Computed values

formula  symmetry  functional  calculated VBM–CBM gap [eV]
Y2Ti3O9  Pnma  DFT-HSE06  3.90
Sc<sub>3</sub>BiS<sub>6</sub>  Fdd2, orthorhombic  DFT-HSE06  2.30